First-principles data

According to r²SCAN, titanium orthosilicate (TiSiO₄) (space group I4₁md) has a directionally averaged hole effective mass (harmonic mean) of 1.556 m_0.

At the GGA-PBEsol level, OSr₂Te (space group P4/nmm) (remark: doubtful: two programs disagree under PBEsol) shows a formation enthalpy of -2.29 eV/atom.

At the LDA level, C₂GePTi₄ (space group P6̄m2) shows a D(E) averaged from about 0.4 eV below to about 0.4 eV above EF of 0.423 states/eV per atom.

According to LDA, Al₂AsBiCs₂H₂ (space group P3m1) (superlattice with 1/1 periodicity) (remark: doubtful: the gap is so narrow that the bands may be inverted) has an average electron effective mass of 0.16 m_0.

At the GGA-PBEsol level, Ba₂O₆TiZr (space group P4/mmm) (superlattice with 1/1 periodicity) (remark: doubtful) shows an average electron effective mass of 0.67 m_0.

At the TPSS level, GeHg₂P₄Sn (space group I4̄) (remark: doubtful: it includes the strain energy of another functional's geometry) shows a formation enthalpy of 0.06 eV/atom.

According to GGA-PBEsol, Ni₃Pt (space group I4/mmm) has a formation enthalpy of -0.07 eV/atom.

In experiments on ZnSnO3 (R3c), the band gap is 3.4 eV. At the Hartree-Fock level, LiNbO3-type ZnSnO3 (space group R3c) shows a computed band gap of 12.21 eV.

According to AM05, CdHgSe₂Sn₂ (space group Pccm) (superlattice with 1/1 periodicity) (remark: doubtful) has an index of refraction at 589 nm of 4.220.

At the GGA-PBEsol level, Br₂Cl₂Li₂Mn (space group Pmm2) (superlattice with 2/2 periodicity) shows an average nearest-neighbor distance around Cl (CN = 4) of 2.565 Å.

Measurements on Al2Te3 (phase not stated) find a band gap of 2.5 eV. According to MS1, aluminum telluride (Al₂Te₃) (space group I4₁md) has a computed band gap of 2.18 eV.

At the SG4 level, Hf₂N₂TiZr (space group Pm) (superlattice with 1/1 periodicity) shows a D(E) averaged from about 0.4 eV below to about 0.4 eV above EF of 0.745 states/eV per atom.

At the r²SCAN level, NiRhTa₂ (space group P2/m) (superlattice with 2/2 periodicity) shows a formation enthalpy of -0.29 eV/atom.

According to r²SCAN, Ti2Co2SiGe (space group Pmc21) (4 + 4 superlattice) has a D_calc of 6.601 g/cm³, an average nearest-neighbor distance of 2.405 Å, a unit-cell parameter a of 3.731 Å, a b-axis length of 13.79 Å, a unit cell dimension c of 6.147 Å and an average nearest-neighbor distance around Si (CN = 9) of 2.476 Å.

According to r2SCAN+D3(BJ), SSeTa (space group R3m) (superlattice with 2/2 periodicity) has a D_calc of 7.747 g/cm³, an average nearest-neighbor distance of 2.528 Å, a unit-cell parameter a of 3.424 Å, a unit cell dimension c of 36.99 Å, an average nearest-neighbor distance around S (CN = 3) of 2.477 Å and an average nearest-neighbor distance around Se (CN = 3) of 2.580 Å.

At the GGA-PBEsol level, CoFe₃PdPt (space group P2/m) (superlattice with 2/2 periodicity) shows a D_calc of 11.66 g/cm³, an average nearest-neighbor distance of 2.462 Å, a unit-cell parameter a of 4.377 Å, a b-axis length of 10.82 Å, a unit cell dimension c of 6.398 Å and a β (conventional cell) of 97.03 °.